Compound	Symmetry	Case	Theory	Mean transverse strain [%]
Ti4TaCo3	P4/mmm, tetragonal	+0.8% uniaxial strain along [110]	DFT-r2SCAN	-0.298
Hf2WAl3	R-3m, rhombohedral	+1.5% uniaxial strain along [0001]	DFT-r2SCAN	-0.374
SrCoO6Br	P312, trigonal	+1% uniaxial strain along [0001]	DFT-r2SCAN	-0.167
hexagonal zinc telluride	P6_3mc, hexagonal	+3% uniaxial strain along [0001]	DFT-r2SCAN	-0.578
Sr2PtAl	R3m	+1% uniaxial strain along [11-20]	DFT-r2SCAN	-0.366
tetragonal PdO	P42/mmc	+1% uniaxial strain along [001]	DFT-r2SCAN	-0.468
In3Te4	R-3m	-1.5% uniaxial strain along [1-100]	r2SCAN+D3(BJ)	0.498
SnSi2Ge3	I-4m2	+2% uniaxial strain along [001]	DFT-r2SCAN	-0.522
Ge5Si2C	P3m1, trigonal	-0.75% uniaxial strain along [11-20]	DFT-r2SCAN	0.157
LuTi2Ga4	I4/mmm, tetragonal	+1.2% uniaxial strain along [001]	DFT-r2SCAN	-0.251
LiNbO3-type zinc metatitanate	-	-0.8% uniaxial strain along [1-100]	DFT-r2SCAN	0.275
In3NAsSb	P3m1, trigonal	+1% uniaxial strain along [1-100]	DFT-r2SCAN	-0.362